Computed values

Task: estimate the WC result for SrO2 in I4/mmm.
Answer: reciprocal of the direction-averaged inverse hole effective mass 2.392 m0

Q: What does PBEsol give for ordered Ge0.5Si2.5N4 in Pm (+1.12% shear strain between [001] and [010])?
A: The reciprocal of the direction-averaged inverse hole effective mass is 1.028 m0.

Task: estimate the GFN1-xTB (tight binding) result for GeSi3 in Pmm2 (at 2 GPa) (remark: doubtful: the gap is so narrow that the bands may be inverted).
Answer: reciprocal of the direction-averaged inverse hole effective mass 0.236 m0

Task: estimate the SCAN result for Al2CS in P3m1 (-2.4% biaxial strain in the (11-20) plane) (remark: doubtful).
Answer: reciprocal of the direction-averaged inverse hole effective mass 0.548 m0

Q: What does AM05 give for In2AlP2As in P3m1 (+1.5% biaxial strain in the (0001) plane)?
A: The reciprocal of the direction-averaged inverse hole effective mass is 0.156 m0.

Task: estimate the PBE result for CaMg2PBi in P3m1 (+3.6% biaxial strain in the (11-20) plane, other dimensions held).
Answer: reciprocal of the direction-averaged inverse hole effective mass 0.176 m0

Q: What does LDA give for TeI2 (tellurium diiodide) in P4_2/mnm?
A: The reciprocal of the direction-averaged inverse hole effective mass is 0.582 m0.

Task: estimate the PBE result for MgCd2Zn2O5 in C2/m (-0.75% uniaxial strain along [100]) (remark: doubtful).
Answer: reciprocal of the direction-averaged inverse hole effective mass 1.191 m0

Task: estimate the r2SCAN result for Ba3ZrSn2O9 in P4/mmm.
Answer: reciprocal of the direction-averaged inverse hole effective mass 1.822 m0, G_Hill 101.5 GPa, polycrystalline Young's modulus (Hill) 251.3 GPa, isotropic Poisson ratio (VRH) 0.238 and polycrystalline P-wave velocity 6.580 km s⁻¹

Task: estimate the LDA result for α-Bi2SeO5 in Aem2 (-4.5% biaxial strain in the (100) plane, other dimensions held) (remark: doubtful).
Answer: reciprocal of the direction-averaged inverse hole effective mass 2.326 m0

Q: What does LDA give for GeBiInS4 in R3m (remark: doubtful: the gap is so narrow that the bands may be inverted)?
A: The reciprocal of the direction-averaged inverse hole effective mass is 0.289 m0.

Q: What does r2SCAN give for InGa5P3As3 in Cm (-0.75% biaxial strain in the (001) plane)?
A: The reciprocal of the direction-averaged inverse hole effective mass is 0.205 m0, the strain energy E_s is 1.184 meV atom⁻¹ and the avg. in-plane stress (+ = tension) is -1.123 GPa.

Q: What does PBE+D3 give for ordered Sn0.25Si0.75O2 in Immm?
A: The reciprocal of the direction-averaged inverse hole effective mass is 1.415 m0.

Task: estimate the PBEsol result for trigonal yttrium oxysulfide (+1% biaxial strain in the (11-20) plane).
Answer: reciprocal of the direction-averaged inverse hole effective mass 0.915 m0

Task: estimate the r2SCAN result for MgHgH3F in Amm2.
Answer: reciprocal of the direction-averaged inverse hole effective mass 0.723 m0

Q: What does GLLB-SC give for Si8CGe7 in C2 (+1.5% biaxial strain in the (001) plane)?
A: The reciprocal of the direction-averaged inverse hole effective mass is 0.197 m0.